{"formula": "(010) SrRhSn₄ surface", "sg": "Cmcm", "xc": "DFT-r2SCAN", "Ead (intact CO₂, r2SCAN) [eV]": -0.35}
{"formula": "(131) MnFe₂Ga₃ surface", "sg": "Cmmm", "xc": "DFT-r2SCAN", "Ead (intact CO₂, r2SCAN) [eV]": -0.06}
{"formula": "(10-11) Mo₃S₃Cl surface", "sg": "R-3", "xc": "DFT-r2SCAN", "Ead (intact CO₂, r2SCAN) [eV]": -0.40}
{"formula": "LaZn2Al2", "sg": "I4/mmm", "case": "(112) surface", "xc": "DFT-r2SCAN", "Ead (intact CO₂, r2SCAN) [eV]": -1.23}
{"formula": "(001) ZrMoN surface", "sg": "P4/nmm", "xc": "DFT-r2SCAN", "Ead (intact CO₂, r2SCAN) [eV]": -0.70}
{"formula": "(001) LiCuIn₄ surface", "sg": "I4/mcm", "xc": "DFT-r2SCAN", "Ead (intact CO₂, r2SCAN) [eV]": -0.27}
{"formula": "(0001) Zr₁₀Ga₃Sb₃ surface", "sg": "P-62m", "xc": "DFT-r2SCAN", "Ead (intact CO₂, r2SCAN) [eV]": -3.47}
{"formula": "PbMo6S8", "sg": "R-3", "case": "(10-11) surface", "xc": "DFT-r2SCAN", "Ead (intact CO₂, r2SCAN) [eV]": -0.36}
{"formula": "(010) RuTlSn₄ surface", "sg": "Cmcm", "xc": "DFT-r2SCAN", "Ead (intact CO₂, r2SCAN) [eV]": -0.12}
{"formula": "(11-21) YCuIn surface", "sg": "P-62m", "xc": "DFT-r2SCAN", "Ead (intact CO₂, r2SCAN) [eV]": -2.34}
{"formula": "ScInSn", "sg": "Cmcm", "case": "(010) surface", "xc": "DFT-r2SCAN", "Ead (intact CO₂, r2SCAN) [eV]": -1.92}
{"formula": "(010) ε-Cu₃Sn surface", "sg": "Cmcm", "xc": "DFT-r2SCAN", "Ead (intact CO₂, r2SCAN) [eV]": -0.08}